Crystal & Symmetry & Case & Method & Remark & Surface energy γ [J/m2] \\
\hline
Mn$_{3}$SbAs & P3m1, No. 156 & (10$\bar{1}$0) slab & r2SCAN+rVV10 & perhaps lowered by a distortion & 0.9 \\